monoclinic ZrO2 [P21/c], Sr on Zr's site next to a vacancy of O, charge -1, spin 1/2, on the O site with 3 Zr at a mean 2.09 Å, about C1 symmetry, nucleus: Zr with 6 O at 2.07 to 2.18 Å, with the most spin by DD-PBE0 on HSE06 geometries (remark: hardly checked against measurements for such a metal; the orbital term is left out, and may be large; the isotropic part lacks core polarization) => Zr-91 spin-dipolar hyperfine constant A_dip (A∥ = A_iso + 2A_dip) -15.0 MHz
HfZrO4 [Pc], La on Zr's site, polar orthorhombic phase, Hf and Zr in alternate (001) planes, charge +1, spin 1, about C1 symmetry, nucleus: Zr with 7 O at 2.02 to 2.28 Å, 7.23 Å from the atom with the most spin by HSE06 (remark: a lower, rearranged state exists; the defect's images may have set the spin's place; the isotropic part lacks core polarization) => Zr-91 spin-dipolar hyperfine constant A_dip (A∥ = A_iso + 2A_dip) -0.41 MHz